DFT results

r2SCAN run on amorphous InGaZnO_x (In/Ga/Zn molar ratio 2/3/1), In atom (bonded to 6 O at 2.07 to 2.36 Å) (the higher in coupling of 2 such), no defects, quench #6 (remark: such values missed their lab check, which had only other elements; a learned potential made the glass; the sign means little, as η is near 1) finished: ¹¹⁵In C_Q = -233 MHz, quadrupolar asymmetry = 0.91
LAK on r2SCAN geometries run on amorphous In-Ga-Zn oxide (In:Ga:Zn = 3:2:1), In atom (bonded to 5 O; 3.07 Å from the defect) at interstitial H (charge -1; as a hydroxyl; nearest metals In at 2.4 Å, Zn at 2.4 Å, In at 2.5 Å, Ga at 2.6 Å and In at 3.1 Å) (remark: such values missed their lab check, which had only other elements; a learned potential made the glass; metals trap two of the electrons, and in HSE06 such forms are almost never as stable as charge +1) finished: ¹¹⁵In C_Q = -115 MHz
r2SCAN run on amorphous In-Zn oxide (In:Zn = 5:1), In atom (bonded to 6 O at 2.11 to 2.31 Å), defect-free, quenched sample 5 (remark: such values missed their lab check, which had only other elements; a learned potential made the glass; the sign means little, as η is near 1) finished: ¹¹⁵In C_Q = -159 MHz, quadrupolar asymmetry = 1
r2SCAN run on amorphous In-Ga-Zn oxide (In:Ga:Zn = 3:1:1), In atom (bonded to 5 O at 2.04 to 2.20 Å), defect-free, quenched sample 6 (remark: such values missed their lab check, which had only other elements; a learned potential made the glass) finished: ¹¹⁵In C_Q = 322 MHz, quadrupolar asymmetry = 0.60
r2SCAN run on amorphous indium gallium oxide with an atomic In:Ga ratio of 2:1, In atom (bonded to 6 O at 2.07 to 2.29 Å), no defects, quench #5 (remark: such values missed their lab check, which had only other elements; a learned potential made the glass) finished: ¹¹⁵In C_Q = -184 MHz, quadrupolar asymmetry = 0.71
HSE06 on r2SCAN geometries run on amorphous indium gallium oxide with an atomic In:Ga ratio of 3:1, In atom (bonded to 4 O at 2.03 to 2.09 Å), no defects, quench #8 (remark: such values missed their lab check, which had only other elements; a learned potential made the glass) finished: ¹¹⁵In C_Q = 234 MHz
r2SCAN run on amorphous indium zinc oxide with an atomic In:Zn ratio of 2:1, In atom (bonded to 5 O at 2.06 to 2.35 Å), no defects, quench #5 (remark: such values missed their lab check, which had only other elements; a learned potential made the glass) finished: ¹¹⁵In C_Q = -212 MHz, quadrupolar asymmetry = 0.32
LAK on r2SCAN geometries run on amorphous indium zinc oxide with an atomic In:Zn ratio of 1:1, In atom (bonded to 6 O; 3.49 Å from the defect) at an O vacancy (charge +2; the missing O was bonded to 2 In and 2 Zn; nearest metals In at 2.1 Å, In at 2.2 Å, Zn at 2.4 Å, Zn at 2.7 Å and Zn at 3.3 Å) (remark: such values missed their lab check, which had only other elements; a learned potential made the glass) finished: ¹¹⁵In C_Q = -147 MHz
LAK on r2SCAN geometries run on amorphous In2O3, In atom (bonded to 5 O; to 6 O without the defect; 2.37 Å from the defect) at an O vacancy (charge +2; the missing O was bonded to 4 In; nearest metals In at 2.4 Å, In at 2.4 Å, In at 2.4 Å, In at 2.5 Å and In at 3.1 Å) (remark: such values missed their lab check, which had only other elements; a learned potential made the glass) finished: ¹¹⁵In C_Q = -387 MHz
HSE06 on r2SCAN geometries run on amorphous InGaZnO_x (In/Ga/Zn molar ratio 2/1/3), In atom (with a share of the trapped electrons; neighbours O at 2.13, 2.29, 2.34, 2.56 and 2.57 Å; nearest metal Zn at 2.61 Å; 2.85 Å from the defect) at interstitial H (charge -1; as a hydroxyl; nearest metals Zn at 2.5 Å, Zn at 2.6 Å, Zn at 2.6 Å, Ga at 2.7 Å and In at 2.7 Å) (remark: such values missed their lab check, which had only other elements; a learned potential made the glass; it may ionize in a larger cell; metals trap two of the electrons, and in HSE06 such forms are almost never as stable as charge +1) finished: ¹¹⁵In C_Q = -336 MHz, quadrupolar asymmetry = 0.41
LAK on r2SCAN geometries run on amorphous InGaZnO_x (In/Ga/Zn molar ratio 10/1/1), In atom (with a share of the trapped electrons; neighbours O at 2.08, 2.15, 2.16 and 2.20 Å; nearest metal In at 2.96 Å; 2.75 Å from the defect) at an O vacancy (charge 0; the missing O was bonded to 3 In; nearest metals In at 2.1 Å, In at 2.2 Å, In at 2.8 Å, In at 3.6 Å and In at 3.6 Å) (remark: such values missed their lab check, which had only other elements; a learned potential made the glass; it may ionize in a larger cell; includes a lasting rearrangement of the glass) finished: ¹¹⁵In C_Q = 287 MHz, quadrupolar asymmetry = 0.38
HSE06 on r2SCAN geometries run on amorphous InGaZnO_x (In/Ga/Zn molar ratio 4/1/1), In atom (bonded to 5 O; 3.93 Å from the defect) at an O vacancy (charge +2; the missing O was bonded to 4 In; nearest metals In at 2.0 Å, In at 2.6 Å, In at 2.6 Å, In at 2.7 Å and In at 3.6 Å) (remark: such values missed their lab check, which had only other elements; a learned potential made the glass; includes a lasting rearrangement of the glass) finished: ¹¹⁵In C_Q = 357 MHz
r2SCAN run on non-crystalline InGaZnO4, In atom (with a share of the trapped electrons; neighbours O at 2.10, 2.28 and 2.30 Å; nearest metal Zn at 2.63 Å; 2.08 Å from the defect) at an O vacancy holding one H (charge -1; as H on metal; the missing O was bonded to 2 In and 2 Zn; nearest metals Zn at 1.8 Å, Zn at 2.0 Å, In at 2.1 Å, In at 2.6 Å and Zn at 3.8 Å) (remark: such values missed their lab check, which had only other elements; a learned potential made the glass; it may ionize in a larger cell; metals trap two of the electrons, and in HSE06 such forms are almost never as stable as charge +1) finished: ¹¹⁵In C_Q = -451 MHz, quadrupolar asymmetry = 0.23